formula  space group  functional  free-carrier plasma frequency ωp [eV]
Sc₁₁Ge₁₀  I4/mmm  r2SCAN, from the optical spectrum  1.32
Ti₃Tc₂Sn  P4/mmm  r2SCAN, from the optical spectrum  2.43
Sc₄Rh  I4/m  r2SCAN+rVV10, from the optical spectrum  2.46
Zr₃Te₂  I4/mmm  r2SCAN, from the optical spectrum  2.96
Ti₂NbO₆  P4₂/mnm  r2SCAN, from the optical spectrum  2.72
Ca₂RhCu₃  R3̄m  r2SCAN, from the optical spectrum  4.07
Co₄Ni₃  R3  r2SCAN+rVV10, from the optical spectrum  6.49
YZrN  P6̄m2  r2SCAN, from the optical spectrum  2.32